Computed values

C24H18Cu2I2N4O3 (C2) was studied in r2SCAN+rVV10, where its V/N equals 10.4 A^3/atom.

Sr2IrO3 (Immm) was studied in DFT (r2SCAN), where its V/N equals 15.1 A^3/atom.